First-principles data

- ordered NiSe₀.₅S₀.₅ (P6̄m2), under uniaxial strain of +2% in the [11̄00] direction: DFT-PBE mean transverse strain -0.786 %